compound; space group; system; theory; remark; result
Mg₄TeSe₃; R3m, rhombohedral; -; r2SCAN+rVV10; -; enthalpy of formation -1.33 eV per atom
Ca₃InV₄P₈O₃₂; Cm, monoclinic; -; r2SCAN+U; -; incompressibility 90 GPa
ZrCd7Sb16; C2; -; r2SCAN+rVV10; -; cell volume per atom 30.8 Å³ per atom
B2 RhY; Pm3̄m, cubic; dilute Ge solute; r2SCAN meta-GGA; -; "dilute heat of solution of Ge -0.85 eV; Ge dissolution enthalpy under solute-saturated conditions 0.95 eV; change in crystal volume on incorporating a single germanium impurity 5.5 Å^3; Ge–vacancy binding energy 0.22 eV"
BiZnBaAs; I4/mmm, tetragonal; fluorine in an interstitial position (Fᵢ); r2SCAN+rVV10; -; "F binding energy (one added atom) 3.51 eV; change in cell volume induced by one extra fluorine atom 15.7 Å^3; change in total magnetization of the cell upon insertion of one F atom 0.00 μ_B"
RuNbO4; I41md; (100) surface; r2SCAN meta-GGA; -; workfunction 5.87 eV
Ga₂BeSm₂O₇(201) surface; P4̄2₁m, tetragonal; -; r2SCAN meta-GGA; -; surface energy 1.37 J/m2
Na₂KBN₂; I4/mmm, tetragonal; -; r2SCAN meta-GGA; -; cell volume per atom 15.1 Å³ per atom
Y4Zr3O12; P-1; (1-20) surface; r2SCAN meta-GGA; -; surface energy 1.10 J/m2
IrScO₄; P2₁/c, monoclinic; neutral oxygen-site vacancy (V_O), μ_O at the O-rich limit; r2SCAN meta-GGA; -; formation energy 2.94 eV
chalcopyrite BeGeAs₂; -; -; r2SCAN, harmonic; -; "minimum optical phonon frequency at q = 0 (r2SCAN, imaginary given as negative) 106 1/cm; highest optical phonon frequency at the Gamma point calculated with r2SCAN without LO/TO splitting 542 1/cm; lowest wavenumber of the cell-doubling phonons calculated with r2SCAN (negative if imaginary) 78 1/cm; largest-magnitude imaginary frequency in the r2SCAN phonon spectrum (shown as negative, 0 if none) 0 1/cm; maximum phonon energy ħω_max (r²SCAN) 546 1/cm; average phonon frequency (r2SCAN) 264 1/cm"
Ti4Cu2In5; P2/m; -; r2SCAN meta-GGA; -; cell volume per atom 18.3 Å³ per atom
Lu4Zr3O12; P-1; -; DD-r2SCANH with spin-orbit coupling; -; difference between the lowest direct and fundamental band gaps (E_dir − Eg) in DD-r2SCANH 0.11 eV
silver thioarsenate; Pmn2₁, orthorhombic; nitrogen in an interstitial position (Nᵢ); a hydrogen-like model (on r2SCAN's band mass); a hydrogen-like estimate; DD-RSH-CAM acceptor ionisation energy of the defect, measured from the valence band edge 0.12 eV
Pt₆ZrSm(112) surface; P4/mmm, tetragonal; -; r2SCAN meta-GGA; -; surface energy 1.82 J/m2
Sn₁₅La₄SrC; P4/mmm, tetragonal; spin-paired calculation; r2SCAN meta-GGA; -; cell volume per atom 26.8 Å³ per atom